Computed values

Calculations on K3BiO3 (P213) (biaxially strained by -2.25% in the (111) plane) with PBEsol yield an elastic strain energy of 2.622 meV atom⁻¹ and a mean in-plane stress (negative in compression) of -0.832 GPa.

Calculations on a 2D sheet of cadmium chloride with HSE06 yield an E_vac − E_VBM of 8.85 eV.